Computed values

## VTaO4 (P2/c)
r2SCAN+D3(BJ) results
calculated largest energy gap near the Fermi level: 1.861 eV
calculated gap between the highest occupied and lowest unoccupied levels: 0.334 eV